Calculated properties

1. Ag2HgLa4Sn [Pmmm, no. 47], substitutional Sb impurity at the Sn site, substituted fraction x = 1/4: DFT-PBEsol substitution energy E_sub -0.55 eV
2. K2SiP2 [Ibam], Al substituting for Si, 1 in 6: vdW-DF-cx (remark: doubtful: it includes the strain energy of another functional's geometry) substitution energy E_sub 0.14 eV
3. monoclinic zinc tungstate, substitutional Ca impurity at the Zn site, substituted fraction x = 1/4: DFT-PBEsol substitution energy E_sub -3.78 eV
4. GaLa2Te [Cmcm, no. 63], substitutional Al impurity at the Ga site, substituted fraction x = 1/8: r2SCAN+SOC (remark: doubtful: it includes the strain energy of another functional's geometry) substitution energy E_sub 0.49 eV
5. N7Sc4Y3 [Imm2, no. 44], substitutional Si impurity at the N site (site 3 of 7), substituted fraction x = 1/14: PET-OMat-S (machine-learned potential) substitution energy E_sub 5.34 eV
6. TiAl3-type Pd3Ta, substitutional Ag impurity at the Pd site (site 2 of 2), substituted fraction x = 1/27: r2SCAN+SOC (remark: doubtful: it includes the strain energy of another functional's geometry) substitution energy E_sub 1.20 eV
7. Te4TiZr [P2/m, no. 10], substitutional Na impurity at the Ti site, substituted fraction x = 1/4: r2SCAN+SOC (remark: doubtful: it includes the strain energy of another functional's geometry) substitution energy E_sub 1.87 eV
8. AsCsNa2 [Pmmn, no. 59], substitutional Li impurity at the Na site, substituted fraction x = 1/16: r2SCAN+D3(BJ)-ATM substitution energy E_sub -0.20 eV
9. Ti2Co [Fd-3m], Mg substituting for Ti (6-fold site), 1 in 16: vdW-DF2 substitution energy E_sub 0.76 eV
10. D019 Fe3Sn [P63/mmc, no. 194], substitutional In impurity at the Fe site, substituted fraction x = 1/18: optB88-vdW (remark: doubtful: it includes the strain energy of another functional's geometry) substitution energy E_sub 1.63 eV
11. La3O6Sc [Cmc21, no. 36], substitutional P impurity at the O site (site 1 of 4), substituted fraction x = 1/24: MACE-MPA-0 (machine-learned potential) substitution energy E_sub 6.37 eV
12. Cu3O8P2 [R3, no. 146], substitutional Sb impurity at the P site (site 2 of 2), substituted fraction x = 1/4: DFT-PBEsol (remark: not the ground state; doubtful) substitution energy E_sub 3.66 eV
13. LaZn5Ga2 [Immm], Ge substituting for Ga, 1 in 8: DFT-HSE06 substitution energy E_sub 0.18 eV
14. La3Ni2O6 [I4/mmm], S substituting for O (4-fold site), 1 in 18: DFT-PBEsol (remark: doubtful) substitution energy E_sub 4.80 eV
15. silver arsenate [P-43n, no. 218], substitutional Na impurity at the As site, substituted fraction x = 1/4: MACE-MPA-0 (machine-learned potential) substitution energy E_sub 4.06 eV
16. AgAl5 [P-3m1], Ni substituting for Al (site 1 of 3), 1 in 20: DFT (LDA) substitution energy E_sub -0.87 eV
17. In3Ni2 [P-3m1, no. 164], substitutional Mn impurity at the In site (11-fold site), substituted fraction x = 1/18: DFT-PBEsol substitution energy E_sub 0.94 eV
18. Ni2PtRuSi8 [P-1, no. 2], substitutional Co impurity at the Ni site, substituted fraction x = 1/6: DFT-r2SCAN substitution energy E_sub -0.30 eV
19. Br3CaTl, substitutional In impurity at the Ca site in a sheet, substituted fraction x = 1/6: MACE-MPA-0 (machine-learned potential) substitution energy E_sub 4.08 eV
20. Ga5PSb4 [I-4, no. 82], substitutional Ge impurity at the Ga site (next to 4 Sb), substituted fraction x = 1/20: DFT-HSE06 (remark: doubtful: it includes the strain energy of another functional's geometry) substitution energy E_sub 1.29 eV
21. Al5Fe2Ti [I4/mmm, no. 139], substitutional Ge impurity at the Al site (13-fold site), substituted fraction x = 1/20: DFT-HSE06 (remark: doubtful: the cells may differ in a second way, such as a distortion that only some of them made, so their differences needn't come from the stated change) substitution energy E_sub 0.55 eV
22. LiLuS2 [R-3m], P substituting for S, 1 in 14: DFT-r2SCAN substitution energy E_sub 3.42 eV
23. As3Ga2In4N3 [P3m1, no. 156], substitutional Cd impurity at the In site (site 4 of 4), substituted fraction x = 1/16: DFT-HSE06 (remark: doubtful: it includes the strain energy of another functional's geometry) substitution energy E_sub 0.35 eV
24. Y3Sc2Al2N7 [C2/m], O substituting for N (next to 3 Al and 3 Y), 1 in 21: DFT-PBEsol (remark: doubtful) substitution energy E_sub -3.08 eV
25. Ga4O7Sr [C2/c, no. 15], substitutional Sc impurity at the Ga site (site 2 of 2), substituted fraction x = 1/8: DFT-PBEsol substitution energy E_sub -3.43 eV
26. β1-Cu3Al [Fm-3m], W substituting for Cu (next to 4 Al and 4 Cu), 1 in 24: DFT-PBEsol substitution energy E_sub 1.90 eV
27. Rh2RuTa [P4/mmm, no. 123], substitutional Ir impurity at the Ru site, substituted fraction x = 1/8: DFT-HSE06 (remark: doubtful: it includes the strain energy of another functional's geometry) substitution energy E_sub -0.81 eV
28. O12Y4Zr3 [P-1, no. 2], substitutional P impurity at the O site (site 1 of 6), substituted fraction x = 1/24: DFT-PBEsol substitution energy E_sub 6.83 eV
29. CdI2-type titanium ditelluride, substitutional Sb impurity at the Ti site, substituted fraction x = 1/9: rVV10 substitution energy E_sub 2.34 eV
30. MoReS3Se [Pmm2, no. 25], substitutional Bi impurity at the Re site (next to 4 S and 2 Se), substituted fraction x = 1/4: rVV10 substitution energy E_sub 2.63 eV
31. CaCrF5 [C2/c, no. 15], substitutional Br impurity at the F site (site 2 of 3), substituted fraction x = 1/20: DFT-r2SCAN substitution energy E_sub 3.49 eV
32. F6MgMo [C2/m, no. 12], substitutional S impurity at the F site (site 1 of 2), substituted fraction x = 1/24: vdW-DF-C09 (remark: doubtful: it includes the strain energy of another functional's geometry) substitution energy E_sub 3.59 eV